First-principles data

Task: estimate the BEEF-vdW result for trigonal Rb2KAt3 in P-3m1, trigonal.
Answer: electron effective mass 0.29 electron masses

Experimentally, BaZrO3 (Pm-3m) has a band gap of 5.3 eV (cubic perovskite).
Q: What does LAK give for cubic barium zirconium oxide?
A: The computed widest gap near the Fermi level is 3.871 eV and the computed gap between filled and empty levels is 3.871 eV.

Task: estimate the MACE-MPA-0 (machine-learned potential) result for orthorhombic BaSrSn4O6 in Amm2, orthorhombic.
Answer: bulk modulus 35 GPa

Q: What does rev-vdW-DF2 give for a B atom occupying a N lattice site (next to 4 Ti and 2 Zr) in monoclinic HfZr2Ti3N6 in P2/m, monoclinic (1 in 12) (remark: doubtful: it includes the strain energy of another functional's geometry)?
A: The substitution energy is 2.37 eV.

Q: What does DFT (PBEsol) give for a neutral Sc vacancy in Sc2ZrS3 in P63/mmc (36-atom cell, from the pure elements)?
A: The formation energy is 1.21 eV.

Q: What does HSE06 hybrid DFT give for InGa2AlP2As2 in Fmm2?
A: The transverse speed of sound in a polycrystal is 3.175 km/s and the elastic Debye temperature is 369.9 K.

Q: What does r2SCAN+SOC give for the (11-20) surface of SrCa2Zn2Ga2 in R-3m (11.2 Å film)?
A: The density of states within about 0.2 eV of the Fermi level is 0.488 states/eV per atom.

Task: estimate the r2SCAN+SOC result for an In atom occupying a Ga lattice site in rhombohedral Zr3Ru4Ga in R-3m, rhombohedral (1 in 4).
Answer: density of states within about 0.4 eV of the Fermi level 0.387 states/eV per atom